Simulation summary

compound, symmetry, theory, transverse speed of sound in a polycrystal [km/s], elastic Debye temperature [K]
tetragonal TiRu₂NiAlSi, I4mm, PET-OMat-S (machine-learned potential), 3.452, 486.4
monoclinic Mo₄As₃P, Pm, r2SCAN meta-GGA, 3.368, 444.9
Mn4Ni5PdCu2, I4mm, MACE-MPA-0 (machine-learned potential), 2.562, 367.8
monoclinic InAlGaBP₄, Pm, GFN1-xTB (tight binding), 2.489, 306.0
Ga6As5N, P31m, r2SCAN meta-GGA, 3.103, 374.9
Ta5WAu2, P-4m2, PET-OMAD-S (machine-learned potential), 1.821, 237.4
Sb2Te2SeS, P-1, SOGGA, 1.401, 153.9
MnFe3Pt2Al6, I4mm, PET-OMat-S (machine-learned potential), 2.957, 420.8
RbKScSbTe4, P2/m, PET-OMAD-S+D3(BJ) (machine-learned potential), 1.996, 207.6
orthorhombic IrNi₆CuAg₄, Imm2, PET-OMat-S (machine-learned potential), 2.208, 310.7
rhombohedral V₆WO₁₂, R3̄, DFT (PBEsol), 3.570, 556.7
rhombohedral Ru₃IrS₈, R3̄, MACE-MPA-0 (machine-learned potential), 4.424, 589.5
hexagonal HfZrAl, P6₃/mmc, DFT (PBEsol), 2.680, 329.3
Sc5SiSe4S, C2/m, MACE-MPA-0 (machine-learned potential), 3.358, 396.0
orthorhombic Cs₃H₂F, Immm, BLYP, 1.516, 155.8
tetragonal HfTi₃Cr₂Ir₂, I4mm, r2SCAN meta-GGA, 2.785, 377.6